DFT results

With SG4, we obtain for a neutral zirconium-on-hafnium antisite (Zr$_\text{Hf}$) in hexagonal Ga$_{3}$Zr$_{7}$Hf$_{3}$Sb$_{3}$ (P$\bar{6}$2m) (vs. pure elements, 32 atoms/cell) (remark: doubtful: it includes the strain energy of another functional's geometry) a formation energy E$_{f}$ of -0.32 eV.
Calculations on the neutral barium vacancy (V$_\text{Ba}$) (14-fold site) in hexagonal Ga$_{2}$In$_{3}$Ba$_{3}$ (P6$_{3}$/mmc) (vs. pure elements, 32 atoms/cell) with r²SCAN yield a formation energy E$_{f}$ of 2.22 eV.
Calculations on the neutral titanium vacancy (V$_\text{Ti}$) (site 3 of 4) in trigonal NbTi$_{4}$ZrN$_{6}$ (P3m1) (vs. pure elements, 48 atoms/cell) with optB88-vdW (remark: doubtful: it includes the strain energy of another functional's geometry) yield a formation energy E$_{f}$ of 3.48 eV.
Calculations on the neutral nickel vacancy (V$_\text{Ni}$) (site 2 of 2) in hexagonal InNi$_{6}$Sb (P$\bar{6}$m2) (vs. pure elements, 24 atoms/cell) with r²SCAN yield a formation energy E$_{f}$ of 0.61 eV.
Calculations on a neutral Cu vacancy (4-fold site) in Mn3Cu3Se8 (R-3m) (28-atom cell, from the pure elements) with SevenNet-l3i5 (machine-learned potential) yield a formation energy E$_{f}$ of 0.50 eV.
With vdW-DF3-opt2, we obtain for the neutral germanium vacancy (V$_\text{Ge}$) in tetragonal PtLaMgGe$_{2}$ (I$\bar{4}$m2) (vs. pure elements, 25 atoms/cell) (remark: doubtful: it includes the strain energy of another functional's geometry) a formation energy E$_{f}$ of 1.28 eV.
Calculations on the neutral tellurium vacancy (V$_\text{Te}$) (site 2 of 2) in trigonal WTa$_{2}$Se$_{4}$Te$_{2}$ (P3m1) (vs. pure elements, 36 atoms/cell) with HSE (remark: doubtful: it includes the strain energy of another functional's geometry) yield a formation energy E$_{f}$ of 2.37 eV.
With r²SCAN, we obtain for a neutral interstitial boron atom (B$_\text{i}$) in tetragonal CuAg$_{7}$ (P4/mmm) (32-atom simulation cell, Cu-rich chemical potentials) a formation energy E$_{f}$ of 1.53 eV.
Calculations on a neutral La-on-Al antisite (site 1 of 4) in SrLa3Al8 (Cm) (36-atom cell, from the pure elements) with MS0 (remark: doubtful: it includes the strain energy of another functional's geometry) yield a formation energy E$_{f}$ of 1.66 eV.
Calculations on the neutral zirconium vacancy (V$_\text{Zr}$) (site 1 of 2) in orthorhombic WZr$_{3}$N$_{6}$ (Cmc2$_{1}$) (vs. pure elements, 40 atoms/cell) with r²SCAN (remark: doubtful) yield a formation energy E$_{f}$ of 12.98 eV.
Calculations on neutral interstitial oxygen (O$_\text{i}$) in double perovskite NbAlCa$_{2}$O$_{6}$ (vs. pure elements, 40 atoms/cell) with rMS-RPBEl (remark: doubtful: it includes the strain energy of another functional's geometry) yield a formation energy E$_{f}$ of 2.18 eV.
With r²SCAN, we obtain for a neutral aluminum-on-gallium antisite (Al$_\text{Ga}$) in rhombohedral Al$_{2}$GaPt$_{4}$Y (R$\bar{3}$m) (vs. pure elements, 32 atoms/cell) a formation energy E$_{f}$ of -1.03 eV.
Calculations on a neutral zirconium-on-tantalum antisite (Zr$_\text{Ta}$) in tetragonal Ta$_{2}$ZrHfGe$_{2}$ (I4mm) (vs. pure elements, 30 atoms/cell) with HSE (remark: doubtful: it includes the strain energy of another functional's geometry) yield a formation energy E$_{f}$ of 0.25 eV.
With HSE, we obtain for a neutral Sb interstitial in Sc4C2SbP (P-6m2) (32-atom cell, from the pure elements) (remark: doubtful: it includes the strain energy of another functional's geometry) a formation energy E$_{f}$ of 1.57 eV.
Calculations on a neutral vanadium-on-silicon antisite in tetragonal VSi$_{2}$ (I4/mmm) (27-atom simulation cell, V-rich chemical potentials) with SevenNet-0 (machine-learned potential) yield a formation energy E$_{f}$ of -0.86 eV.
Calculations on a neutral interstitial hydrogen atom (H$_\text{i}$) in tetragonal Au$_{2}$MnNb (P4/mmm) (vs. pure elements, 32 atoms/cell) with SevenNet-l3i5 (machine-learned potential) yield a formation energy E$_{f}$ of -0.56 eV.